AlB3As4 (space group R3m), pressure: 10 GPa; AM05; cell volume per atom: 14.5 A^3/atom